Simulation summary

[scalar-relativistic r2SCAN] an isolated pair of neutral Ta and Hg atoms, lowest electronic state found, classical scattering by the repulsive part of the potential, Hg striking Ta at rest, by laboratory energy (remark: not checked against measurements): nuclear stopping cross section at 211 eV = 595 eV Å², nuclear stopping cross section at 633 eV = 1180 eV Å², nuclear stopping cross section at 2109 eV = 2340 eV Å², nuclear stopping cross section at 6326 eV = 4130 eV Å²